Calculated properties

[r2SCAN] ordered ScTa0.5Nb0.5O4 (space group Cmmm, No. 65), 2 + 2 superlattice: electron effective mass = 1.01 electron masses
[PBE] ScNbSi2 (space group Pmn2_1, No. 31): volume = 16.6 Å³ per atom
[PBE+D3(BJ)] CdCl2, 2D slab, two layers, turned 180°, Cl over Cl: lattice constant a = 3.831 Å, mean distance to the nearest neighbour = 2.650 Å, height between the outermost atoms = 9.459 Å, spacing of the two layers' centres = 6.539 Å
[LDA] rock-salt ZrN (space group Fm-3m): density of states within about 0.4 eV of the Fermi level = 0.317 states/eV per atom
[r2SCAN] SiGeN2O (space group Cm, No. 8), 2 + 2 superlattice: electron effective mass = 0.45 electron masses
[PBEsol0] LaScLu2O6 (space group P3m1, No. 156), 1 + 1 superlattice: calculated band gap = 5.92 eV
[PBEsol] InBN2 (space group P3m1, No. 156): electron effective mass = 0.17 electron masses
[PBEsol] HfTiZr2N4 (space group Pmm2), 1 + 1 superlattice: volume = 11.1 Å³ per atom
[MACE-MPA-0+D3(BJ) (machine-learned potential)] ordered Zr0.5Ti0.5Cl4 (space group P-1, No. 2), 2 + 2 superlattice: shear modulus (Hill average) = 7.21 GPa, Young's modulus (Hill average) = 18.46 GPa, Poisson's ratio (Hill average) = 0.280
[PET-OMat-S (machine-learned potential)] Ni4PtGeSi2 (space group Pmm2, No. 25), 1 + 1 superlattice: bulk modulus = 163 GPa
[PBE] GeC, 2D slab, two layers, parallel, C over C: ionization energy = 4.69 eV
[PBE] Ni2InSb (space group Pmn2_1, No. 31): volume = 17.1 Å³ per atom
[r2SCAN] CaCl2 (space group Fm-3m, No. 225): lattice constant a = 6.702 Å, density = 2.449 g/cm³, mean distance to the nearest neighbour = 2.902 Å, mean distance from Cl to its 4 nearest neighbours = 2.902 Å; vs measured: CaCl2 (Pnnm): density = 2.15 g/cm³ (given as specific gravity)
[PBE] Cd2Zn2S3Te (space group Pmm2): formation energy = -0.60 eV per atom
[r2SCAN+rVV10] SnS2, 2D slab, two layers, parallel, S over S: ionization energy = 7.06 eV
[GW (G0W0 from PBE)] ordered Cs0.5K0.5SnP (space group P3m1, No. 156), 1 + 1 superlattice: calculated band gap = 1.08 eV